Computed values

| Crystal | Space group | System | Method | Result |
|---|---|---|---|---|
| BaSr$_{2}$Zn | P4/mmm | - | DFT (PBEsol) | lowest optical phonon at the zone centre (negative if imaginary) 36.62 cm⁻¹ |
| Ti$_{2}$AgAl$_{3}$ | R$\bar{3}$m | Sn$_\text{Al}$, substituted fraction x = 1/12 | HSE06 hybrid DFT | substitution energy 0.97 eV |